Within HSE, the (111) surface of EuPd3 (Pm-3m) (4.7 Å film) is found to have a density of states N(E) averaged over approximately EF ± 0.2 eV of 0.736 states/eV per atom, a DOS spin polarization near EF of 41.29 % and a largest single-site spin moment (m_max) of 6.931 Bohr magnetons.

the (0001) Mn2Ga2Si surface (P-3m1, #164) (t_film = 5.0 Å) was studied in HSE (remark: doubtful), where its density of states N(E) averaged over approximately EF ± 0.2 eV equals 0.408 states/eV per atom and its DOS spin polarization near EF equals -28.57 %.

Within rev-vdW-DF2, Hf2Sn (I4/mmm, #139) is found to have a density of states N(E) averaged over approximately EF ± 0.2 eV of 0.514 states/eV per atom and an avg. Fermi velocity vF of 3.314 10⁵ m/s.

The (110) surface of MoPtPdNi (P4mm) (3.8 Å film) was studied in GGA-PBEsol, where its density of states N(E) averaged over approximately EF ± 0.2 eV equals 1.382 states/eV per atom.